Simulation summary

AgHgF6 (P-1) by DFT (r2SCAN) → N(E) within ~0.4 eV of E$_{F}$ 0.242 states/eV per atom